Computed values

compound  case  method  remark  log₁₀ of the uptake-rate ratio of TiN(100) to SiO2 at 250 °C
uncovered TiN(100) compared with amorphous SiO2 having an OH density of 4.1 nm⁻²  initial uptake of MoOF4 after the inhibitor bis(dimethylamino)dimethylsilane (100 Pa; a layer with a one-molecule gap in each cell wherever it stays), precursor at 10 Pa  transition-state theory on rev-vdW-DF2//r2SCAN+rVV10 (no better than guessing on published processes)  this method missed its lab check on sticking probabilities; first steps on ideal surfaces, not a film's selectivity; one patch of a glass that a learned potential made; the slab has a lower form; this approach missed its lab check on selectivity  6.5